Task: estimate the TASK result for C_i near the SiO2/4H-SiC interface on the polar c-plane faces (3.3 Å into the amorphous SiO2 from interface 1, the Si face, (0001), of 4H-SiC against SiO2, bonded to 1 O + 1 Si at charge +2, bonded to 1 O + 2 Si at charge -2) (remark: one site in one model; one charge is only metastable; includes a wider rearrangement of the stack; the same calculation in HSE06 missed its lab check).
Answer: ε(+2/+1) − E_VBM, 4H-SiC -0.31 eV and ε(-1/-2) − E_VBM, 4H-SiC 3.82 eV